Q: What does DFT (PBEsol) give for Ba-doped polar orthorhombic ZrO₂ (Pca2₁) with Ba on 3.12% of cation sites and charge-compensating vacancies on 1.56% of O sites (epitaxially strained to the (001) plane of the polar phase at 0% biaxial strain, in its own lowest-energy orientation, single Zr₃₁BaO₆₃ SQS) (remark: not checked against measurements)?
A: The energy referenced to the polar Pca21 film is 0.0 meV per formula unit.

Q: What does r2SCAN meta-GGA give for wurtzite AlN doped with 4.17% La on the cation sites (stress-free, Al₄₆La₂N₄₈ SQS supercell, one configuration) (remark: the same calculation in r2SCAN+rVV10 missed its lab check)?
A: The kt² is 6.4 %.

Task: estimate the transition-state theory on optB88-vdW//r2SCAN+rVV10 result for the reaction HfCp(NMe2)3 → Hf(C5H5)(NMe2)2* + NMe2* (HfCp(NMe2)3 = (cyclopentadienyl)tris(dimethylamido)hafnium) at a full inhibitor layer of pivalic acid (bound by tBuCOOH → C5H9O2* + ½ H2; 3.8 per nm²), less one molecule per cell, on bare Ru(0001) (1.57 nm² cell, gas at 10 Pa) (remark: not checked against measurements; the inhibitors move aside, over an unknown barrier; the product can fall back, so it assumes a further step that takes 1 s; with estimated vibrations).
Answer: log10 of the site-normalised net rate (s⁻¹) at 150 °C, parallel reactions not considered -22.3, log10 of the site-normalised net rate (s⁻¹) at 250 °C, parallel reactions not considered -22.0 and log10 of the site-normalised net rate (s⁻¹) at 350 °C, parallel reactions not considered -21.7

Q: What does ωB97M-V/SMD//B3LYP-D4 with no outer waters give for the aqueous conversion of [Nb(C6H6O7)(OH)3] (distorted octahedral, singlet, ligand bound by 1 alcohol O and 2 carboxyl O, protonated at carboxyl O ×2) to [NbO(C6H6O7)(OH)(H2O)2] (octahedral, singlet, ligand bound by 1 alcohol O and 1 carboxyl O, protonated at carboxyl O ×2) (balanced by liquid water; ligand, in any protonation state: citrate) (remark: not checked against measurements)?
A: The standard Gibbs energy difference (products − reactants) at 25 °C is 15.4 kJ mol⁻¹.

Task: estimate the r2SCAN with HSE06 band edges result for a substitutional W impurity at the Te site (W_Te) in alpha-tellurium dioxide (dopant-favourable growth limit, (Δμ_W, Δμ_Te) = (-4.5, 0) eV with respect to the elements) (remark: not checked against measurements).
Answer: energy of formation for net charge +2 with the electron chemical potential at the VBM -2.06 eV, energy of formation for net charge +1 with the electron chemical potential at the VBM 0.08 eV and energy of formation for net charge 0 with the electron chemical potential at the VBM 2.02 eV

Q: What does r2SCAN on r2SCAN+rVV10 geometries give for a C atom (in C2H5S; bonded to 3 H and C) of the adsorbed product of the step OH* + EtSH → SEt* + H2O on hydroxylated m-HfO₂(-111) with terminal and bridging OH coverages of 2.3 and 2.3 nm⁻² (surface coverage 0.76 nm⁻²) (remark: the product may have lower forms)?
A: The Q_Bader of C (ground state) is 0.06 e, the C Bader charge (core-hole state, incl. hole charge) is -1.09 e and the gain in QTAIM electron population of the adsorbate due to the core hole (exaggerates the charge transfer) is 0.17.

Task: estimate the DFT (PBEsol) result for the (131) twin boundary in C54-phase TiSi₂ (a, b, c in order of increasing length) (remark: not checked against measurements).
Answer: work of separation (W_sep) 3.44 J m⁻²

Task: estimate the PBEsol on r2SCAN+rVV10 geometries result for (La, Al) co-substituted perovskite SrTiO₃ (1 La on Sr sites and 1 Al on Ti sites per 4 formula units) (lowest arrangement found, (111) film at +2% biaxial strain, space group P1, pseudocubic axes a ≤ b ≤ c) (remark: this method missed its lab check; for one orientation of the dopants).
Answer: ε_∞ along a 5.66, high-frequency relative permittivity ε_∞ in the b direction 5.72 and high-frequency dielectric constant along c 5.74

Task: estimate the rev-vdW-DF2 result for H* on Ir(111) (least strongly bound atom of the H adlayer (15.5 nm⁻², 9 per cell), lowest-energy site, other adatoms remaining on the surface).
Answer: vertical position of H above the clean surface's outermost atoms 1.62 Å, minimum H–Ir interatomic distance 1.60 Å, distance from H to its nearest H neighbor in the adlayer 2.42 Å and partial charge on H from Bader analysis -0.03 e

Task: estimate the transition-state theory on rev-vdW-DF2//r2SCAN+rVV10 (no better than guessing on published processes) result for the initial uptake of methoxo(methyl)bis(methylcyclopentadienyl)hafnium after the inhibitor acetic acid (100 Pa; a full layer wherever it stays) on bare W(110) vs. a-SiO₂ (4.1 OH/nm²) (precursor pressure at the surface 10 Pa) (remark: this method missed its lab check on sticking probabilities; first steps on ideal surfaces, not a film's selectivity; one patch of a glass that a learned potential made; the reference surface relaxed to a lower form; the slab has a lower form; this approach missed its lab check on selectivity; uptake on SiO2 may be too low; uptake on W(110) is rough).
Answer: decadic logarithm of the uptake rate ratio r(W(110))/r(SiO₂) at 150 °C -40.2

Task: estimate the r2SCAN+rVV10 result for a C atom (in C2H5S; bonded to 3 H and C) of reacted EtSH (split into C2H5S (on Co) and H (on Co)) on bare Co(0001) (coverage 1.19 per nm²) (remark: other products may be lower).
Answer: internuclear distance of the carbon-hydrogen bond 1.09 Å, C-C bond distance 1.51 Å and height above the topmost non-hydrogen atom of the adsorbate-free surface 3.5 Å

Q: What does r2SCAN+rVV10 give for CH₂/hydroxylated α-Al₂O₃(0001), bridging OH density 15.3 nm⁻² (adsorbed without dissociation, 0.73/nm²) (remark: at best metastable, as a reacted form is lower in r2SCAN+rVV10)?
A: The deformation energy of the substrate is 0.58 eV, the deformation energy of the adsorbate is 0.33 eV, the interaction energy (E_int) of the distorted fragments, adsorbate and surface is -2.26 eV, the nonlocal dispersion contribution to the adsorption energy is -0.15 eV, the ΔZPE of adsorption is 0.23 eV and the ω_max of the adsorbate (harmonic) is 3040 cm^-1.

Task: estimate the r2SCAN+rVV10 result for hydroxylated bixbyite Y2O3(111), with 3.1 bridging OH per nm², after replacing 0.5 OH per nm² by Cl (1.94 nm² cell).
Answer: VBM of the upper half of the slab vs. vacuum -5.45 eV and local LUMO energy in the slab's upper half (vacuum level as zero) -1.31 eV

Q: What does HSE06 hybrid DFT give for a substitutional Zn impurity at the Al site (Zn_Al) in wurtzite aluminum nitride (total magnetization (μB): 1 for q = 0, 0 for q = -1) (remark: such values missed their lab check)?
A: The FWHM at 0 K of the luminescence from electron capture by a centre of charge 0 is 0.52 eV.

Task: estimate the rev-vdW-DF2 result for AlH(CH₃)₂I on Al/Sc-terminated Al₃Sc(111) (remark: some starts fell apart, so it may be short-lived).
Answer: net charge of the adsorbed species by Bader analysis -0.86 e, adsorption-induced work function shift Δφ for a surface area of 1.16 nm² per adsorbate -0.04 eV and ω_max of the adsorbate (harmonic) 3007 cm^-1

Q: What does HSE06 (relaxed in HSE06) give for an interstitial O2 molecule in amorphous In-Ga-Zn oxide (In:Ga:Zn = 4:2:3) (at a site beside a void where it rests at charge 0 as a triplet O2 molecule, with O bonded to In at 2.51 Å, In at 2.64 Å, and O bonded to no metal, Fermi level at the conduction band minimum, against O2 gas) (remark: a learned potential made the glass; not checked against measurements, and a related check on crystals missed; without dispersion; one site in one model)?
A: The formation energy of the defect in the 0 charge state is 1.86 eV, the formation energy of the defect in the -1 charge state is 1.12 eV and the formation energy of the defect in the -2 charge state is 0.90 eV.

Task: estimate the scalar-relativistic r2SCAN result for the isolated neutral Zr–Tl diatomic system (projectile: Tl, target: Zr at rest, energy: lab frame, scattering: classical, potential: repulsive part, state: lowest found) (remark: not checked against measurements).
Answer: −(1/N)(dE/dx)_n at E = 324 eV 778 eV Å², −(1/N)(dE/dx)_n at E = 972 eV 1480 eV Å², −(1/N)(dE/dx)_n at E = 3240 eV 2840 eV Å² and −(1/N)(dE/dx)_n at E = 9721 eV 4700 eV Å²

Q: What does rev-vdW-DF2 give for the reaction RhCl(CO)₂* + Zn* → Rh(CO)₂* + ZnCl* on the Rh(111) surface (remark: close to its periodic image, so may depend on the cell's size; a lower path, on which other bonds change too, may exist)?
A: The transition-state Rh–Cl bond length for the bond being broken is 3.09 Å, the Cl-Zn bond length in the transition state (forming bond) is 2.47 Å, the transition-state imaginary-mode wavenumber with immobile slab atoms, sign dropped is 42 cm^-1, the Bader charge on the adsorbate in the transition state (net) is -0.04 e and the ZPE correction to the forward barrier is -0.01 eV.

Task: estimate the HSE06 ΔSCF on r2SCAN+rVV10 geometries result for a Si atom (in C4H13N2Si; bonded to H and 2 N, and to N of the surface) of the adsorbed product of the step N-H* + SiH(NMe2)3 → N-SiH(NMe2)2* + HNMe2 on β-Si3N4(0001) with 6.0 NH2 and 6.0 NH per nm² (coverage 0.67 per nm²) (remark: its lab check passed, but had no case like this; the product may have lower forms).
Answer: silicon 2p3/2 ionisation energy referred to the adsorbate-free surface's vacuum level after calibration against a single measured line 105.14 eV and Si 2p3/2 binding energy shift relative to the substrate peak 0.47 eV

Task: estimate the PBE0-D3(BJ)//ωB97X-D3(BJ) result for the gas-phase dissociative ionization e⁻ + CH3OO → O2⁺ + CH3 + 2 e⁻ (parent molecule: methylperoxyl radical) (remark: not checked against measurements).
Answer: reaction threshold energy from thermochemistry at 0 K 13.63 eV

Q: What does PBE0-D3(BJ)/SMD//B3LYP-D4 give for the aqueous cleavage of the Si-N bond of Si(OH)3-N(SiH3)2 (a cluster model of silicon nitride) by HF with H3PO4 (3 further explicit waters, etchant at 1 mol/L, its parts already together, associative path) (remark: this method missed its lab check)?
A: The G(reactant complex) − G(separated reactants) at 25 °C is 12.9 kJ mol⁻¹, the first transition-state free energy referenced to the reactants at infinite separation (silicon–fluorine bond formation, 25 °C) is 57.2 kJ mol⁻¹, the free energy of intermediate 1 (adduct) at 25 °C with respect to the separated reactants is 37.0 kJ mol⁻¹, the ΔG(TS2, 2 H transfers) vs. separated reactants at 25 °C is 36.3 kJ mol⁻¹, the second-intermediate free energy referenced to the free reactants (adduct, 25 °C) is 27.7 kJ mol⁻¹ and the ΔG(TS3, H transfer) vs. separated reactants at 25 °C is 46.0 kJ mol⁻¹.

Q: What does r2SCAN+rVV10 give for the band of the rock of CH3 bonded to Si (mixed with the antisymmetric Si-C stretch of CH3 bonded to Si; the 3rd highest in wavenumber of 3 such; one mode per cell) at the reacting site before the step O-H* + O-SiMe2(NMe2)* → (O)2SiMe2* + HNMe2 (earlier: SiMe2(NMe2)2 binds at O-H and loses NMe2 as HNMe2) on a-SiO₂ with 4.1 surface OH sites per nm² (A_cell = 1.5 nm²) (remark: one small patch, and a learned potential made the glass)?
A: The proportion of the band due to the named motion is 65 %.

Task: estimate the ωB97M-V/C-PCM//B3LYP-D4 result for the aqueous cleavage of the In-N bond of In(OH)F(H2O)-NHIn(OH)2(H2O) (a cluster model of InN) by HF (3 further explicit waters, etchant at 1 mol/L, a path on which the metal first binds the new group) (remark: this method missed its lab check; the change with temperature is unreliable; the metal has fewer neighbors than in many solids, so may react far more easily than its film; the metal may hold too few waters; ωB97M-V's barriers on metals are below measured ones; forms with a further bridge, which can be much lower, were left out).
Answer: decadic logarithm of the Eyring–Polanyi rate per bond in s⁻¹ at 80 °C with etchant at 1 mol dm⁻³ 4.5

Task: estimate the ωB97M-V//ωB97X-D3(BJ) result for gaseous MoCl(CO) (name: carbonylchloromolybdenum) (remark: an electronic state is unsure).
Answer: E(anion, optimized) − E(anion, neutral geometry) -0.15 eV

Q: What does scalar-relativistic Hartree-Fock give for the isolated neutral Be–Hg diatomic system (lowest state found, E(AB) − E(A) − E(B)) (remark: not checked against measurements)?
A: The interaction energy at a separation of 0.15 Å is 9238.1 eV, the interaction energy at a separation of 0.2 Å is 5120.1 eV, the interaction energy at a separation of 0.25 Å is 3160.8 eV, the interaction energy at a separation of 0.3 Å is 2089.1 eV, the interaction energy at a separation of 0.35 Å is 1429.8 eV and the interaction energy at a separation of 0.4 Å is 1003.5 eV.

Q: What does r2SCAN meta-GGA give for ZrO₂:Ge (Pca2₁, Ge on 6.25% of cation sites) (+1% biaxially strained (111) film, disorder represented by a single Zr₃₀Ge₂O₆₄ SQS, concerted polarization flip along the tetragonal pathway) (remark: the same calculation in r2SCAN+rVV10 missed its lab check; real films switch at far lower fields)?
A: The intrinsic coercive field for forward switching, from the steepest slope of the energy path is 7.9 MV/cm and the intrinsic coercive field from max. dE/dP along the path, backward switching is 5.7 MV/cm.

Task: estimate the r2SCAN+rVV10 result for one W atom on substrate-free graphene with a hexagonal six-atom vacancy whose 6 undercoordinated edge atoms are exchanged for N (adatom at its adsorption site, supercell with 66 sheet atoms).
Answer: Φ (atom side) 4.04 eV

Task: estimate the r2SCAN meta-GGA result for sp²-bonded a-BN with one extra Ru atom (charge -1 e, most stable site in each amorphous cell, cell-averaged) (remark: the glass is a bond-switching model).
Answer: net atomic charge of Ru from Bader analysis 0.27 e and total magnetization 1 Bohr magnetons

Task: estimate the HSE06//r2SCAN+rVV10 result for fluorinated bixbyite In2O3(111), with 3.4 bridging F per nm², after replacing 0.6 O per nm² by 2 F each (1.78 nm² cell).
Answer: VBM of the upper half of the slab vs. vacuum -7.98 eV and local LUMO energy in the slab's upper half (vacuum level as zero) -5.24 eV

Q: What does HSE06 on r2SCAN geometries give for a Ga atom (neighbours O at 1.81, 1.81 and 1.83 Å; nearest metal Ga at 3.12 Å; 1.88 Å from the defect) at an O vacancy holding one H (charge 0; as H on metal; the missing O was bonded to 1 In and 2 Ga; nearest metals Ga at 1.8 Å, Ga at 1.9 Å, In at 2.2 Å, Ga at 3.5 Å and Ga at 3.8 Å) in amorphous In-Ga-Zn oxide (In:Ga:Zn = 2:3:1) (remark: not checked against measurements; a learned potential made the glass; this method's Ga and In couplings were 30 to 70% too small in two measured radicals; the isotropic part lacks core polarization; this form is never the stable one in HSE06)?
A: The A_iso(⁶⁹Ga) is 354 MHz, the ⁶⁹Ga hyperfine tensor eigenvalue closest to zero is 319 MHz, the intermediate-magnitude principal component of the gallium-69 hyperfine interaction is 321 MHz and the principal ⁶⁹Ga hyperfine coupling constant of largest magnitude is 423 MHz.

Q: What does ωB97M-V/SMD//B3LYP-D4 give for aqueous Si–N bond hydrolysis in the silicon nitride model cluster Si(NH₂)₃-N(SiH₃)₂ with assistance from H₂PO₄⁻ (microsolvated by 3 extra waters, 1 mol/L etchant, associative route) (remark: this method missed its lab check; the change with temperature is unreliable; probably overstates the barrier, as another protonated group would leave first; a lower path may exist; ωB97M-V's Si-N barriers are far below those from measured etch rates)?
A: The ΔG‡ at 80 °C (maximum rise in G from the reactants or any prior on- or off-path minimum) is 122.3 kJ mol⁻¹, the decadic logarithm of the Eyring–Polanyi rate per bond in s⁻¹ at 80 °C with etchant at 1 mol dm⁻³ is -5.2, the ΔG‡ at 160 °C (maximum rise in G from the reactants or any prior on- or off-path minimum) is 120.7 kJ mol⁻¹ and the decadic logarithm of the Eyring–Polanyi rate per bond in s⁻¹ at 160 °C with etchant at 1 mol dm⁻³ is -1.6.

Q: What does ωB97M-V/SMD//B3LYP-D4 give for the aqueous reaction Zn(OH)(H₂O)₂-OZn(OH)(H₂O)₂ + NH₃ (Zn-O scission, cluster model of In, Ga, Zn or Sn oxide, e.g. IGZO, ITO) (extra explicit waters: 3, etchant: 1 M, path: new group binds to the metal first) (remark: this method missed its lab check; includes the metal's uptake of water; the metal may hold too few waters; forms with a further bridge, which can be much lower, were left out)?
A: The electronic complexation energy (reactant complex minus separated reactants) is -82.5 kJ mol⁻¹, the E_el(TS1, Zn-N formation) − E_el(separated reactants) is -56.8 kJ mol⁻¹, the reaction intermediate electronic energy (bond not yet cleaved, incoming non-water group coordinated to the metal, zero at infinitely separated reactants) is -115.8 kJ mol⁻¹, the TS2 electronic energy (Zn-O bond breaks, vs. free reactants) is -71.2 kJ mol⁻¹ and the electronic energy change from the isolated reactants to the product complex is -90.6 kJ mol⁻¹.